Relaxed structures from a DFT study of P on Si's site next to interstitial C in SiC (P63mc)

They can include metastable forms and reference structures, such as a clean host or a free molecule. Learned potentials proposed many of the starting structures, and made any amorphous part.

A periodic cell (C201PSi199, net moment 1 μB), relaxed in DD-r2SCAN (15.1% exact exchange):
401
Lattice="15.3472 0 0 -7.6736 13.291 0 0 0 20.0951" pbc="T T T"
Si -0.001 0.006 -0.001
Si 3.07 0.006 -0.001
Si 6.14 0.005 0.001
Si 9.208 0.002 0
Si 12.276 0.005 0.001
Si -1.537 2.663 0.002
Si 1.534 2.662 0.002
Si 4.606 2.663 0.002
Si 7.674 2.663 -0.002
Si 10.742 2.663 -0.002
Si -0.001 5.32 0
Si 3.07 5.32 0
Si 1.534 7.977 -0.001
Si 0 10.635 0
Si 3.069 10.635 0
C -0.002 0.011 1.883
C 3.071 0.011 1.883
C 6.142 0.01 1.888
C 9.208 0.003 1.886
C 12.274 0.01 1.888
C -1.539 2.666 1.888
C 1.534 2.666 1.887
C 4.608 2.666 1.888
C 7.677 2.665 1.886
C 10.739 2.665 1.886
C -3.073 5.325 1.883
C -0.002 5.323 1.885
C 3.071 5.323 1.885
C 6.141 5.325 1.883
C 9.208 5.333 1.883
C -4.598 7.994 1.864
C -1.536 7.981 1.881
C 1.534 7.979 1.884
C 4.604 7.981 1.881
C 7.667 7.994 1.864
C -6.139 10.648 1.873
C -3.066 10.645 1.877
C 0 10.637 1.885
C 3.068 10.637 1.885
C 6.135 10.645 1.877
Si -0.003 1.783 2.515
Si 3.071 1.783 2.515
Si 6.143 1.781 2.517
Si 9.208 1.774 2.509
Si 12.273 1.781 2.517
Si -1.538 4.439 2.513
Si 1.534 4.438 2.513
Si 4.607 4.439 2.513
Si 7.675 4.438 2.509
Si 10.741 4.438 2.509
Si -3.073 7.1 2.506
Si -0.002 7.095 2.511
Si 3.071 7.095 2.511
Si 6.142 7.1 2.506
Si 9.208 7.126 2.479
Si -4.603 9.767 2.499
Si -1.536 9.754 2.51
Si 1.534 9.75 2.513
Si 4.605 9.754 2.51
Si 7.672 9.767 2.499
Si -6.139 12.419 2.508
Si -3.069 12.416 2.509
Si 0 12.408 2.514
Si 3.069 12.408 2.514
Si 6.138 12.416 2.509
C 9.208 7.159 4.345
C -0.006 1.789 4.407
C 3.075 1.789 4.407
C 6.152 1.784 4.418
C 9.208 1.763 4.405
C 12.264 1.784 4.418
C -1.542 4.441 4.404
C 1.534 4.441 4.403
C 4.611 4.441 4.404
C 7.683 4.437 4.409
C 10.733 4.437 4.409
C -3.077 7.102 4.398
C -0.003 7.095 4.402
C 3.072 7.095 4.402
C 6.146 7.102 4.398
C 1.534 9.749 4.404
C -4.602 9.783 4.384
C -1.538 9.754 4.401
C 4.607 9.754 4.401
C 7.671 9.783 4.384
C -6.139 12.43 4.398
C -3.068 12.423 4.397
C -0.001 12.405 4.406
C 3.07 12.405 4.406
C 6.137 12.423 4.397
Si 9.208 5.397 4.941
Si -0.002 0.017 5.023
Si 3.071 0.017 5.023
Si 6.14 0.003 5.024
Si 12.276 0.003 5.024
Si 1.534 2.671 5.026
Si 4.613 2.672 5.03
Si 7.696 2.66 5.024
Si 10.72 2.66 5.024
Si 13.803 2.672 5.03
Si -0.004 5.324 5.023
Si 3.073 5.324 5.023
Si 6.147 5.329 5.022
Si 12.269 5.329 5.022
Si -4.601 8.02 5.004
Si -1.539 7.982 5.023
Si 1.534 7.976 5.024
Si 4.608 7.982 5.023
Si 7.67 8.02 5.004
Si -0.002 10.631 5.026
Si 3.071 10.631 5.026
Si -6.139 10.66 5.015
Si -3.068 10.653 5.019
Si 6.137 10.653 5.019
Si 1.534 13.279 5.03
C 9.208 5.75 6.733
C -0.003 0.021 6.907
C 3.072 0.021 6.907
C 7.703 2.571 6.942
C 10.713 2.571 6.942
C 1.534 2.669 6.91
C 4.635 2.669 6.916
C 13.781 2.669 6.916
C -0.007 5.318 6.907
C 3.076 5.318 6.907
C 6.168 5.326 6.903
C 12.248 5.326 6.903
C -1.538 7.978 6.907
C 1.534 7.969 6.907
C 4.607 7.978 6.907
C -4.567 8.093 6.882
C 7.636 8.093 6.882
C -0.004 10.621 6.911
C 3.073 10.621 6.911
C -6.139 10.674 6.899
C -3.061 10.667 6.901
C 6.13 10.667 6.901
C -1.546 13.273 6.906
C 1.534 13.252 6.92
C 4.615 13.273 6.906
Si 1.534 0.898 7.538
Si 4.608 0.891 7.543
Si 13.808 0.891 7.543
Si -0.011 3.549 7.54
Si 3.08 3.549 7.54
Si -1.543 6.204 7.537
Si 1.534 6.199 7.538
Si 4.612 6.203 7.537
Si 7.621 6.355 7.519
Si 10.795 6.355 7.519
Si -0.001 8.85 7.538
Si 3.07 8.85 7.538
Si -3.05 8.912 7.534
Si 6.118 8.912 7.534
Si 9.208 8.911 7.527
Si -4.601 11.541 7.535
Si -1.537 11.512 7.541
Si 1.534 11.484 7.544
Si 4.605 11.512 7.541
Si 7.67 11.541 7.535
Si 7.652 0.795 7.56
Si 10.764 0.795 7.56
Si 6.174 3.555 7.566
Si 12.242 3.555 7.566
P 9.208 3.162 7.72
C 9.208 4.82 7.777
C 7.649 0.811 9.442
C 10.767 0.811 9.442
C 1.534 0.887 9.428
C 4.606 0.88 9.432
C 13.81 0.88 9.432
C -0.005 3.539 9.428
C 3.074 3.539 9.428
C 6.163 3.529 9.446
C 12.253 3.529 9.446
C -1.536 6.192 9.424
C 1.534 6.192 9.426
C 4.604 6.192 9.424
C 7.635 6.253 9.4
C 10.781 6.253 9.4
C -0.001 8.845 9.427
C 3.07 8.845 9.427
C -3.066 8.869 9.424
C 6.135 8.869 9.424
C 9.208 8.872 9.42
C -4.603 11.523 9.426
C -1.541 11.496 9.43
C 1.534 11.487 9.432
C 4.61 11.496 9.43
C 7.672 11.523 9.426
C 9.208 3.248 9.534
Si 9.208 5.226 9.724
Si 1.534 2.656 10.049
Si -0.003 5.312 10.048
Si 3.072 5.312 10.048
Si 6.153 5.323 10.044
Si 12.263 5.323 10.044
Si -1.541 7.967 10.046
Si 1.534 7.963 10.049
Si 4.61 7.967 10.046
Si -6.139 10.637 10.046
Si 0.002 -0.001 10.051
Si 3.067 -0.001 10.051
Si 7.632 2.552 10.12
Si 10.784 2.552 10.12
Si 4.608 2.653 10.054
Si 13.808 2.653 10.054
Si -4.604 7.986 10.051
Si 7.672 7.986 10.051
Si -3.075 10.626 10.052
Si -0.005 10.612 10.053
Si 3.073 10.612 10.053
Si 6.144 10.626 10.052
Si 1.534 13.249 10.064
Si -1.554 13.251 10.063
Si 4.623 13.251 10.063
C 9.208 5.279 11.832
C 4.604 2.65 11.937
C 13.812 2.65 11.937
C 1.534 2.655 11.933
C -0.002 5.31 11.932
C 3.071 5.31 11.932
C 6.143 5.309 11.925
C 12.273 5.309 11.925
C -1.538 7.966 11.93
C 1.534 7.966 11.932
C 4.607 7.966 11.93
C 7.676 7.971 11.929
C 10.74 7.971 11.929
C -6.139 10.631 11.931
C -3.075 10.625 11.936
C -0.003 10.62 11.936
C 3.072 10.62 11.936
C 6.144 10.625 11.936
C -7.673 13.287 11.935
C -4.606 13.287 11.935
C -1.544 13.274 11.945
C 1.534 13.271 11.943
C 4.612 13.274 11.945
C 7.657 2.622 11.973
C 10.759 2.622 11.973
Si 7.694 4.425 12.529
Si 10.722 4.425 12.529
Si 9.208 7.042 12.511
Si 0.002 1.768 12.563
Si 3.067 1.768 12.563
Si 6.125 1.754 12.585
Si 9.208 1.75 12.579
Si 12.291 1.754 12.585
Si -1.541 4.425 12.558
Si 1.534 4.427 12.561
Si 4.61 4.425 12.558
Si -3.076 7.08 12.554
Si -0.003 7.082 12.559
Si 3.072 7.082 12.559
Si 6.145 7.08 12.554
Si -4.61 9.737 12.561
Si -1.54 9.737 12.561
Si 1.534 9.736 12.563
Si 4.609 9.737 12.561
Si 7.679 9.737 12.561
Si -6.139 12.4 12.562
Si -3.077 12.393 12.569
Si -0.005 12.39 12.569
Si 3.074 12.39 12.569
Si 6.146 12.393 12.569
C -1.536 4.425 14.449
C 4.605 4.425 14.449
C 7.676 4.422 14.436
C 10.74 4.422 14.436
C -3.071 7.083 14.445
C -0.001 7.084 14.449
C 3.07 7.084 14.449
C 6.139 7.083 14.445
C 9.208 7.073 14.424
C 0.001 1.769 14.453
C 3.068 1.769 14.453
C 6.131 1.762 14.466
C 9.208 1.76 14.462
C 12.285 1.762 14.466
C 1.534 4.427 14.451
C -4.607 9.741 14.45
C -1.537 9.741 14.451
C 1.534 9.741 14.452
C 4.606 9.741 14.451
C 7.676 9.741 14.45
C -6.139 12.402 14.452
C -3.073 12.399 14.457
C -0.002 12.398 14.457
C 3.071 12.398 14.457
C 6.142 12.399 14.457
Si -1.532 2.655 15.076
Si 1.534 2.656 15.073
Si 4.601 2.655 15.076
Si 7.672 2.655 15.069
Si 10.744 2.655 15.069
Si -0.002 5.313 15.07
Si 3.071 5.313 15.07
Si 6.144 5.31 15.062
Si 9.208 5.308 15.057
Si 12.272 5.31 15.062
Si -1.538 7.968 15.068
Si 1.534 7.969 15.07
Si 4.606 7.968 15.068
Si 7.679 7.964 15.057
Si 10.737 7.964 15.057
Si -3.073 10.626 15.072
Si -0.002 10.626 15.073
Si 3.071 10.626 15.073
Si 6.142 10.626 15.072
Si 9.208 10.629 15.07
Si -7.672 13.288 15.074
Si -4.606 13.288 15.074
Si -1.538 13.283 15.079
Si 1.534 13.283 15.078
Si 4.607 13.283 15.079
C 9.208 5.314 16.948
C 7.675 7.972 16.946
C 10.741 7.972 16.946
C 0 0.001 16.958
C 3.069 0.001 16.958
C -1.534 2.659 16.96
C 1.534 2.659 16.958
C 4.603 2.659 16.96
C 7.673 2.657 16.956
C 10.743 2.657 16.956
C -0.001 5.315 16.955
C 3.07 5.315 16.955
C 6.14 5.314 16.95
C 12.276 5.314 16.95
C -1.535 7.972 16.952
C 1.534 7.972 16.955
C 4.604 7.972 16.952
C -6.139 10.634 16.954
C -3.07 10.632 16.955
C 0 10.63 16.957
C 3.069 10.63 16.957
C 6.139 10.632 16.955
C -1.535 13.289 16.961
C 1.534 13.288 16.961
C 4.604 13.289 16.961
Si 1.534 0.887 17.585
Si 4.604 0.887 17.586
Si 7.673 0.886 17.585
Si 10.742 0.886 17.585
Si 13.812 0.887 17.586
Si 0 3.545 17.586
Si 3.069 3.545 17.586
Si 6.139 3.545 17.583
Si 9.208 3.545 17.58
Si 12.277 3.545 17.583
Si -1.537 6.201 17.58
Si 1.534 6.201 17.583
Si 4.606 6.201 17.58
Si 7.675 6.201 17.576
Si 10.741 6.201 17.576
Si -3.071 8.859 17.576
Si -0.001 8.858 17.583
Si 3.07 8.858 17.583
Si 6.139 8.859 17.576
Si 9.208 8.86 17.575
Si -4.604 11.52 17.582
Si -1.535 11.517 17.585
Si 1.534 11.516 17.586
Si 4.604 11.517 17.585
Si 7.673 11.52 17.582
C 1.534 0.891 19.475
C 4.605 0.89 19.477
C 7.674 0.89 19.476
C 10.741 0.89 19.476
C 13.811 0.89 19.477
C -0.001 3.547 19.478
C 3.07 3.547 19.478
C 6.14 3.548 19.475
C 9.208 3.549 19.473
C 12.276 3.548 19.475
C -1.536 6.205 19.472
C 1.534 6.204 19.474
C 4.605 6.205 19.472
C 7.673 6.208 19.468
C 10.743 6.208 19.468
C -3.067 8.866 19.465
C 0 8.863 19.473
C 3.069 8.863 19.473
C 6.136 8.866 19.465
C 9.208 8.867 19.465
C -4.603 11.525 19.471
C -1.533 11.523 19.475
C 1.534 11.521 19.476
C 4.601 11.523 19.475
C 7.672 11.525 19.471
Si -3.072 5.321 20.092
Si 6.141 5.321 20.092
Si 9.208 5.323 20.09
Si -4.601 7.984 20.081
Si -1.536 7.978 20.091
Si 4.605 7.978 20.091
Si 7.67 7.984 20.081
Si -6.139 10.64 20.086
Si -3.068 10.638 20.089
Si 6.137 10.638 20.089

A periodic cell (C201PSi199, charge -1), relaxed in DD-r2SCAN (15.1% exact exchange):
401
Lattice="15.3472 0 0 -7.6736 13.291 0 0 0 20.0951" pbc="T T T"
Si -0.001 0.006 0
Si 3.07 0.006 0
Si 6.141 0.005 0.001
Si 9.208 0.001 0
Si 12.275 0.005 0.001
Si -1.537 2.663 0.002
Si 1.534 2.662 0.003
Si 4.606 2.663 0.002
Si 7.675 2.662 -0.002
Si 10.741 2.662 -0.002
Si -3.072 5.321 -0.002
Si -0.002 5.32 0.001
Si 3.07 5.32 0.001
Si 6.141 5.321 -0.002
Si 1.534 7.976 0
Si 0 10.634 0.001
Si 3.069 10.634 0.001
C -0.002 0.011 1.883
C 3.071 0.011 1.883
C 6.142 0.008 1.886
C 9.208 0.001 1.884
C 12.274 0.008 1.886
C -1.539 2.665 1.887
C 1.534 2.665 1.887
C 4.608 2.665 1.887
C 7.677 2.663 1.882
C 10.739 2.663 1.882
C -3.073 5.323 1.882
C -0.002 5.322 1.884
C 3.071 5.322 1.884
C 6.142 5.323 1.882
C 9.208 5.332 1.881
C -4.597 7.994 1.862
C -1.536 7.98 1.881
C 1.534 7.978 1.884
C 4.605 7.98 1.881
C 7.666 7.994 1.862
C -6.139 10.647 1.874
C -3.066 10.644 1.877
C 0 10.636 1.884
C 3.069 10.636 1.884
C 6.135 10.644 1.877
Si -0.003 1.782 2.517
Si 3.072 1.782 2.517
Si 6.144 1.781 2.519
Si 9.208 1.773 2.51
Si 12.272 1.781 2.519
Si -1.539 4.438 2.515
Si 1.534 4.438 2.515
Si 4.608 4.438 2.515
Si 7.676 4.435 2.512
Si 10.74 4.435 2.512
Si -3.075 7.098 2.51
Si -0.003 7.094 2.514
Si 3.071 7.094 2.514
Si 6.144 7.098 2.51
Si 9.208 7.127 2.481
Si 1.534 9.749 2.514
Si -4.603 9.764 2.504
Si -1.537 9.752 2.512
Si 4.606 9.752 2.512
Si 7.672 9.764 2.504
Si -6.139 12.418 2.511
Si -3.069 12.415 2.511
Si 0 12.407 2.515
Si 3.069 12.407 2.515
Si 6.138 12.415 2.511
C 9.208 7.166 4.336
C -0.006 1.788 4.407
C 3.075 1.788 4.407
C 6.152 1.781 4.415
C 9.208 1.758 4.399
C 12.265 1.781 4.415
C -1.544 4.439 4.403
C 1.534 4.44 4.403
C 4.612 4.439 4.403
C 7.686 4.431 4.403
C 10.73 4.431 4.403
C -3.079 7.099 4.399
C -0.004 7.094 4.402
C 3.073 7.094 4.402
C 6.148 7.099 4.399
C 1.534 9.747 4.404
C -4.602 9.781 4.387
C -1.539 9.752 4.401
C 4.608 9.752 4.401
C 7.67 9.781 4.387
C -6.139 12.428 4.398
C -3.068 12.421 4.398
C -0.001 12.402 4.405
C 3.07 12.402 4.405
C 6.137 12.421 4.398
Si 9.208 5.406 4.95
Si -0.003 0.016 5.024
Si 3.071 0.016 5.024
Si 6.14 0.003 5.026
Si 12.276 0.003 5.026
Si 1.534 2.67 5.027
Si 4.616 2.671 5.033
Si 7.699 2.656 5.029
Si 10.717 2.656 5.029
Si 13.8 2.671 5.033
Si -0.006 5.322 5.024
Si 3.075 5.322 5.024
Si 6.155 5.325 5.026
Si 12.261 5.325 5.026
Si -4.604 8.015 5.019
Si -1.543 7.978 5.026
Si 1.534 7.974 5.025
Si 4.612 7.978 5.026
Si 7.673 8.015 5.019
Si -0.003 10.629 5.027
Si 3.072 10.629 5.027
Si -6.139 10.657 5.018
Si -3.07 10.651 5.022
Si 6.138 10.651 5.022
Si 1.534 13.278 5.032
C 9.208 5.79 6.697
C -0.004 0.02 6.907
C 3.072 0.02 6.907
C 7.71 2.557 6.934
C 10.706 2.557 6.934
C 1.534 2.669 6.91
C 4.639 2.667 6.917
C 13.777 2.667 6.917
C -0.009 5.317 6.907
C 3.078 5.317 6.907
C 6.168 5.317 6.9
C 12.248 5.317 6.9
C -1.539 7.976 6.908
C 1.534 7.967 6.908
C 4.608 7.976 6.908
C -4.563 8.09 6.892
C 7.632 8.09 6.892
C -0.004 10.617 6.911
C 3.073 10.617 6.911
C -6.139 10.673 6.901
C -3.06 10.667 6.903
C 6.129 10.667 6.903
C 1.534 13.242 6.919
C -1.545 13.269 6.906
C 4.614 13.269 6.906
Si 1.534 0.897 7.536
Si 4.612 0.891 7.54
Si 13.804 0.891 7.54
Si -0.016 3.547 7.538
Si 3.085 3.547 7.538
Si -1.554 6.199 7.535
Si 1.534 6.196 7.536
Si 4.623 6.199 7.535
Si 7.657 6.311 7.507
Si 10.759 6.311 7.507
Si -0.003 8.846 7.538
Si 3.072 8.846 7.538
Si -3.056 8.908 7.536
Si 6.125 8.908 7.536
Si 9.208 8.901 7.527
Si -4.601 11.538 7.534
Si -1.537 11.512 7.54
Si 1.534 11.482 7.543
Si 4.606 11.512 7.54
Si 7.67 11.538 7.534
Si 7.657 0.798 7.553
Si 10.759 0.798 7.553
Si 6.197 3.554 7.562
Si 12.219 3.554 7.562
P 9.208 3.215 7.715
C 9.208 4.831 7.783
C 7.65 0.812 9.439
C 10.766 0.812 9.439
C 1.534 0.888 9.427
C 4.607 0.882 9.431
C 13.809 0.882 9.431
C -0.006 3.54 9.428
C 3.075 3.54 9.428
C 6.167 3.532 9.444
C 12.249 3.532 9.444
C -1.537 6.194 9.423
C 1.534 6.193 9.426
C 4.606 6.194 9.423
C 7.632 6.272 9.401
C 10.784 6.272 9.401
C -0.001 8.846 9.427
C 3.07 8.846 9.427
C -3.063 8.877 9.427
C 6.131 8.877 9.427
C 9.208 8.879 9.424
C -4.603 11.526 9.426
C -1.54 11.499 9.431
C 1.534 11.488 9.432
C 4.609 11.499 9.431
C 7.672 11.526 9.426
C 9.208 3.252 9.531
Si 9.208 5.227 9.663
Si 0 0.002 10.048
Si 3.069 0.002 10.048
Si 1.534 2.659 10.046
Si 4.614 2.657 10.049
Si 13.802 2.657 10.049
Si -0.006 5.314 10.045
Si 3.075 5.314 10.045
Si 6.165 5.33 10.038
Si 12.251 5.33 10.038
Si -4.603 7.99 10.049
Si -1.543 7.968 10.043
Si 1.534 7.964 10.047
Si 4.612 7.968 10.043
Si 7.671 7.99 10.049
Si -6.139 10.638 10.044
Si 7.638 2.559 10.114
Si 10.778 2.559 10.114
Si -3.073 10.629 10.051
Si -0.005 10.614 10.05
Si 3.073 10.614 10.05
Si 6.142 10.629 10.051
Si -1.551 13.255 10.059
Si 1.534 13.253 10.059
Si 4.619 13.255 10.059
C 9.208 5.283 11.845
C 0.001 -0.001 11.935
C 3.068 -0.001 11.935
C 1.534 2.657 11.931
C 4.605 2.652 11.935
C 13.811 2.652 11.935
C -0.003 5.311 11.931
C 3.071 5.311 11.931
C 6.145 5.312 11.924
C 12.271 5.312 11.924
C -1.538 7.968 11.93
C 1.534 7.967 11.932
C 4.607 7.968 11.93
C 7.676 7.977 11.933
C 10.74 7.977 11.933
C -6.139 10.635 11.932
C -3.075 10.628 11.937
C -0.003 10.622 11.935
C 3.072 10.622 11.935
C 6.144 10.628 11.937
C -1.543 13.276 11.944
C 1.534 13.273 11.942
C 4.612 13.276 11.944
C 7.658 2.624 11.972
C 10.758 2.624 11.972
Si 7.699 4.43 12.525
Si 10.717 4.43 12.525
Si 9.208 7.041 12.509
Si 0 1.771 12.56
Si 3.069 1.771 12.56
Si 6.127 1.757 12.582
Si 9.208 1.754 12.575
Si 12.289 1.757 12.582
Si -1.544 4.429 12.554
Si 1.534 4.429 12.557
Si 4.613 4.429 12.554
Si -3.079 7.082 12.551
Si -0.004 7.083 12.557
Si 3.073 7.083 12.557
Si 6.148 7.082 12.551
Si -4.611 9.739 12.561
Si -1.541 9.738 12.559
Si 1.534 9.738 12.56
Si 4.609 9.738 12.559
Si 7.68 9.739 12.561
Si -6.139 12.403 12.561
Si -3.076 12.396 12.567
Si -0.004 12.393 12.566
Si 3.073 12.393 12.566
Si 6.145 12.396 12.567
C -1.536 4.427 14.448
C 1.534 4.429 14.45
C 4.605 4.427 14.448
C 7.674 4.423 14.438
C 10.742 4.423 14.438
C -3.071 7.084 14.445
C -0.001 7.085 14.449
C 3.07 7.085 14.449
C 6.14 7.084 14.445
C 9.208 7.077 14.427
C 0.001 1.771 14.452
C 3.068 1.771 14.452
C 6.131 1.763 14.466
C 9.208 1.762 14.462
C 12.285 1.763 14.466
C -4.607 9.745 14.452
C -1.537 9.742 14.451
C 1.534 9.742 14.452
C 4.606 9.742 14.451
C 7.676 9.745 14.452
C -6.139 12.405 14.452
C -3.073 12.401 14.456
C -0.002 12.399 14.456
C 3.071 12.399 14.456
C 6.142 12.401 14.456
Si 0.001 -0.001 15.073
Si 3.068 -0.001 15.073
Si -1.533 2.657 15.074
Si 1.534 2.658 15.071
Si 4.602 2.657 15.074
Si 7.672 2.657 15.067
Si 10.744 2.657 15.067
Si -0.002 5.314 15.068
Si 3.071 5.314 15.068
Si 6.145 5.311 15.061
Si 9.208 5.31 15.054
Si 12.271 5.311 15.061
Si -1.539 7.969 15.067
Si 1.534 7.97 15.069
Si 4.607 7.969 15.067
Si 7.68 7.966 15.056
Si 10.736 7.966 15.056
Si -6.139 10.631 15.07
Si -3.073 10.628 15.071
Si -0.002 10.627 15.072
Si 3.071 10.627 15.072
Si 6.142 10.628 15.071
Si -1.538 13.285 15.078
Si 1.534 13.285 15.076
Si 4.607 13.285 15.078
C 9.208 5.315 16.947
C 7.675 7.973 16.946
C 10.741 7.973 16.946
C 0 0.002 16.957
C 3.069 0.002 16.957
C -1.534 2.659 16.959
C 1.534 2.66 16.957
C 4.603 2.659 16.959
C 7.673 2.658 16.955
C 10.743 2.658 16.955
C -0.001 5.316 16.955
C 3.07 5.316 16.955
C 6.14 5.315 16.95
C 12.276 5.315 16.95
C -1.535 7.973 16.952
C 1.534 7.973 16.955
C 4.604 7.973 16.952
C -6.139 10.635 16.954
C -3.07 10.633 16.955
C 0 10.63 16.957
C 3.069 10.63 16.957
C 6.138 10.633 16.955
C -1.535 13.289 16.96
C 1.534 13.288 16.96
C 4.604 13.289 16.96
Si 1.534 0.888 17.585
Si 4.604 0.887 17.586
Si 7.674 0.887 17.584
Si 10.742 0.887 17.584
Si 13.812 0.887 17.586
Si 0 3.545 17.586
Si 3.069 3.545 17.586
Si 6.14 3.546 17.582
Si 9.208 3.546 17.58
Si 12.276 3.546 17.582
Si -1.537 6.202 17.58
Si 1.534 6.202 17.583
Si 4.606 6.202 17.58
Si 7.675 6.202 17.576
Si 10.741 6.202 17.576
Si -3.071 8.86 17.576
Si -0.001 8.859 17.582
Si 3.07 8.859 17.582
Si 6.139 8.86 17.576
Si 9.208 8.861 17.575
Si -4.604 11.52 17.582
Si -1.535 11.518 17.585
Si 1.534 11.516 17.585
Si 4.604 11.518 17.585
Si 7.673 11.52 17.582
C 1.534 0.891 19.475
C 4.605 0.89 19.476
C 7.675 0.889 19.474
C 10.741 0.889 19.474
C 13.811 0.89 19.476
C -0.001 3.547 19.477
C 3.07 3.547 19.477
C 6.14 3.548 19.474
C 9.208 3.549 19.472
C 12.276 3.548 19.474
C -1.536 6.205 19.472
C 1.534 6.204 19.474
C 4.605 6.205 19.472
C 7.673 6.208 19.467
C 10.743 6.208 19.467
C -3.066 8.867 19.464
C 0 8.862 19.473
C 3.069 8.862 19.473
C 6.135 8.867 19.464
C 9.208 8.867 19.464
C -4.603 11.525 19.471
C -1.533 11.523 19.474
C 1.534 11.52 19.475
C 4.601 11.523 19.474
C 7.672 11.525 19.471
Si 9.208 5.323 20.091
Si -4.601 7.984 20.082
Si -1.536 7.978 20.092
Si 4.605 7.978 20.092
Si 7.67 7.983 20.082
Si -6.139 10.639 20.089
Si -3.068 10.638 20.091
Si 6.137 10.638 20.091
